First-principles data

With DFT (r2SCAN), we obtain for trigonal PbKCsF6 (#156) an atomic volume of 18 Å^3/atom. Calculations on monoclinic AuAsTe4 (#12) (+0.75% uniaxial strain along [100]) with DFT (r2SCAN) yield an atomic volume of 27 Å^3/atom. Calculations on cubic Ge5Sb3 (#221) with AM05 yield an atomic volume of 23 Å^3/atom. With LDA+U, we obtain for monoclinic lead metatantalate (#12) an atomic volume of 14 Å^3/atom. Calculations on trigonal Hf2S2SeTe (#156) with vdW-DF3-opt1 yield an atomic volume of 24 Å^3/atom. With OFR2, we obtain for monoclinic Sn2Cu2Ca (#12) (-1.5% uniaxial strain along [001]) an atomic volume of 21 Å^3/atom. Calculations on orthorhombic In3PAsSb (#44) with DFT (PBEsol) yield an atomic volume of 29 Å^3/atom. With DFT (PBEsol), we obtain for Zr2N2Te (P63/mmc) an atomic volume of 16 Å^3/atom. Calculations on tetragonal Ga4BaSi3 (#123) with hybrid DFT (HSE06) yield an atomic volume of 20 Å^3/atom. With DFT (PBEsol), we obtain for orthorhombic Ga2InPAs2 (#44) an atomic volume of 24 Å^3/atom. Calculations on Sr4As2HBr (R-3m) with DFT-LDA yield an atomic volume of 27 Å^3/atom. With DFT (PBEsol), we obtain for orthorhombic WMoGe2Si2 (#65) an atomic volume of 14 Å^3/atom. Calculations on orthorhombic Pd4VHf5 (#65) with DFT (r2SCAN) yield an atomic volume of 18 Å^3/atom. Calculations on hexagonal BiSnCu (#186) (at 1 GPa) with WC yield an atomic volume of 24 Å^3/atom. With DFT-LDA, we obtain for BiSbTe5 (Cm) an atomic volume of 34 Å^3/atom. With PET-OMAD-S (machine-learned potential), we obtain for trigonal Li2KCsTe2 (#164) an atomic volume of 32 Å^3/atom.